DFT results

Hf6C2N3 (P-31m), isolated Co impurity; DFT (r2SCAN); Co solution energy E_sol: 1.66 eV; enthalpy of solution of Co at saturation: 2.48 eV; lattice volume change per dissolved cobalt atom: 11.0 Å³
PrOs2P2 (P3_221); DFT (r2SCAN); bulk modulus K: 182 GPa
SrCa3Ti4O12 (Pm), (12-1) face; DFT (r2SCAN); surface formation energy: 1.20 J/m^2
CaBe8Cd7Sn16P32 (P-4), (211) face; DFT (r2SCAN) (remark: may be polar); surface formation energy: 0.87 J/m^2
MnFe4 (Fmmm); DFT (r2SCAN); ΔH_f: 0.09 eV/atom
Y4Mo4O11 (Pbam); r2SCAN+rVV10; calculated density: 6.41 g cm⁻³; E_compound − E_competing phases: -48 meV atom⁻¹; cohesive energy of the solid: 6.84 eV/atom
Rb8Ta6O19 (R-3); DFT (r2SCAN); modulus of elasticity in shear: 7 GPa; Young's modulus: 19 GPa
InSnTe (R-3m); DFT (r2SCAN); bulk modulus K: 20 GPa
HfTiCN (R3m); r2SCAN+rVV10; crystal elongation from the Wulff construction: 1; equilibrium crystal shape (ECS) flatness: 1.003; fractional area of the dominant set of symmetry-equivalent faces on the Wulff polyhedron: 100 %; average surface energy of the equilibrium crystal shape: 1.91 J/m^2; formation energy E_f of 5 nm NPs: -1.355 eV/atom; sphericity of the equilibrium crystal shape: 0.81
RbPrTe4 (P4/nbm), (111) face; DFT (r2SCAN); surface formation energy: 0.35 J/m^2
CuIn2AsS2 (I-4m2); r2SCAN+rVV10; ΔH_f: -0.51 eV/atom
inverse spinel zinc orthostannate (Imma), Mg in an interstitial position (Mg(i)); DFT (r2SCAN) (remark: with one Zn atom pushed out of its site, may include the filling of a band, with the framework broken); single-atom magnesium binding energy in the host: 0.60 eV
Y2Tc3Si4 (P2_1/c); DFT (r2SCAN); ΔH_f: -0.76 eV/atom
monoclinic copper germanium sulfide; r2SCAN+rVV10; calculated density: 4.54 g cm⁻³; E_compound − E_competing phases: 8 meV atom⁻¹; cohesive energy of the solid: 4.00 eV/atom [measured: density 4.36 g/cm³]
La2Zr2O7 (Fd-3m), (210) surface; the study of adsorption in HSE06+D4 (starting from r2SCAN's structures); adsorption energy ΔE_F calculated with HSE06+D4: -0.659 eV
Cu2Al2TeSe3 (C2); the study of doping limits (r2SCAN, against HSE06's band edges); n-type Fermi-level limit below E_C: 1.046 eV; Fermi-level limit for hole doping, measured upward from the top of the valence band: 0.02 eV
Ag16ScB15Se32 (I-4); r2SCANh; net magnetization: 0.00 Bohr magnetons per atom
ordered Hf2.5Zr0.5C2 (C2/m), O in an interstitial position (O(i)); DFT (r2SCAN); single-atom oxygen binding energy in the host: 6.31 eV; ΔV_rel(O_i): -1.6 Å³; net spin moment change of the simulation cell after inserting one oxygen atom: 0.00 Bohr magnetons
VCu2 (I4/mmm); DFT (r2SCAN); modulus of elasticity in shear: 58 GPa; Young's modulus: 154 GPa
Ba3Sc2F12 (P4/mbm); hybrid DFT (HSE06); theoretical lowest direct bandgap: 8.61 eV
KBePO4 (potassium beryllium phosphate) (Pna2_1), neutral O vacancy (V(O)), in the oxygen-rich limit; DFT (r2SCAN); E_f: 5.09 eV
MgIr2Si (Fm-3m); DFT (r2SCAN); mean atomic volume: 13.3 Å³ per atom
ZnGeAsP (Cc); hybrid DFT (HSE06); theoretical lowest direct bandgap: 1.75 eV; theoretical band-gap energy (incl. SOC): 1.59 eV
NaCaRh4Ge4 (P4/mmm); DFT (r2SCAN); ΔH_f: -0.70 eV/atom